According to SevenNet-0 (machine-learned potential), Zn$_{2}$SnGeO$_{6}$ (#146) (remark: without LO-TO splitting) has a highest zone-center phonon of 680 cm-1. At the DFT (r2SCAN) level, InAgO (#15) (remark: doubtful: it includes the strain energy of another functional's geometry) shows a formation energy of -0.41 eV/atom. According to DFT (PBEsol), MgCdHF3 (Cmcm) (at 12 GPa) has a theoretical smallest direct gap of 5.168 eV. At the DFT (PBEsol) level, PbCaZr$_{2}$O$_{6}$ (#160) (remark: doubtful) shows an electron effective mass of 0.48 m_e. At the DFT (PBEsol) level, α-Si$_{3}$N$_{4}$ (#159) shows a lattice constant a of 7.795 Å, a lattice constant c of 5.650 Å, a density of 3.134 g/cm³, a mean distance to the nearest neighbour of 1.737 Å, a shortest distance from N to its first shell of neighbours of 1.731 Å and a longest distance from N to its first shell of neighbours of 1.758 Å. Experiment gives it a = 7.748, c = 5.618 Å (α, 298 K) and a density of 3.18 g/cm³ (α, x-ray diffraction). At the DFT-LDA level, 4H-SiC shows an electron effective mass of 0.35 m_e. In experiments on SiC (P63mc), the electron mass is 0.36 m_e (4H, conductivity). According to DFT (PBEsol), ThPt$_{2}$Si$_{2}$ (#129) (-3% (001) biaxial strain) (remark: without LO-TO splitting) has a highest zone-center phonon of 387 cm-1. According to DFT (PBE), SnWO5 (Pmn21) (-3% biaxial strain in the (001) plane) has an electron effective mass of 0.44 m_e. According to DFT (r2SCAN), PtNiSi2 (Pmc21) has a volume of 13.5 Å³/atom. According to DFT (PBE), B20 RuSi (at 4.5 GPa) has a shear modulus (Hill average) of 108.2 GPa, a Young's modulus (Hill average) of 281.0 GPa, an elastic constant C11 of 329.3 GPa, an elastic constant C12 of 183.5 GPa and an elastic constant C44 of 141.1 GPa. According to DFT (PBEsol), Ru$_{5}$Si$_{3}$ (#55) (-0.8% (001) biaxial strain) has an energy relative to the unstrained cell of 2.324 meV/atom and a mean in-plane stress, positive in tension of -3.392 GPa. At the PET-OMat-S (machine-learned potential) level, ordered Hf$_{0.25}$Ti$_{0.75}$O$_{2}$ (#21) shows a volume of 12.3 Å³/atom.